Simulation summary

Calculations on an O atom (bonded to 3 In; 1.56 Å from the defect) at an O vacancy holding two H (charge +2; as one H on metal and a hydroxyl; the missing O was bonded to 1 In, 1 Ga and 1 Zn; nearest metals Zn at 1.9 Å, Ga at 2.0 Å, In at 2.5 Å, Ga at 2.7 Å and Ga at 3.1 Å) in InGaZnO4 in the amorphous state with LAK on r²SCAN geometries (remark: such values missed their lab check; a learned potential made the glass; the sign means little, as η is near 1) yield a C_Q(¹⁷O) of -1.37 MHz.